{"compound": "rhombohedral hafnium tantalum vanadium carbide (HfTaVC2)", "space_group": "R3m", "system": "Si_C center (next to 3 Ta and 3 V), substituted fraction x = 1/14", "method": "TM", "density of states within about 0.4 eV of the Fermi energy [states/eV per atom]": 0.487}
{"compound": "La3AuAl3", "space_group": "C2/m", "system": "neutral La vacancy (next to 5 Al, 4 Au and 2 La), 42-atom cell", "method": "v2-sregTM", "density of states within about 0.4 eV of the Fermi energy [states/eV per atom]": 0.697}
{"compound": "tetragonal palladium indium oxide (Pd2InO4)", "space_group": "I4_1/a", "system": "neutral V_Pd center, simulation box of 28 atoms", "method": "r²SCAN", "density of states within about 0.4 eV of the Fermi energy [states/eV per atom]": 0.596}
{"compound": "triclinic intermetallic AuCuAgIn4", "space_group": "P1", "method": "HSE06", "density of states within about 0.4 eV of the Fermi energy [states/eV per atom]": 0.327}
{"compound": "C15 TaCr2", "system": "Zr_Cr center, substituted fraction x = 1/16", "method": "PBEsol", "density of states within about 0.4 eV of the Fermi energy [states/eV per atom]": 0.954}
{"compound": "tetragonal intermetallic Ti4MnRh3", "space_group": "P4/mmm", "system": "Ru_Rh center (next to 1 Mn, 5 Rh and 8 Ti), substituted fraction x = 1/12", "method": "HSEsol", "remark": "doubtful: the cells may differ in a second way, such as a distortion that only some of them made, so their differences needn't come from the stated change", "density of states within about 0.4 eV of the Fermi energy [states/eV per atom]": 0.585}
{"compound": "Y3Zr2N4", "space_group": "P-3m1", "method": "r2SCAN+D3(BJ)-ATM", "density of states within about 0.4 eV of the Fermi energy [states/eV per atom]": 0.379}
{"compound": "Pt3Ge2", "space_group": "Cmcm", "system": "Ta substituting for Ge (7-fold site), 1 in 12", "method": "r2SCAN+SOC", "density of states within about 0.4 eV of the Fermi energy [states/eV per atom]": 0.367}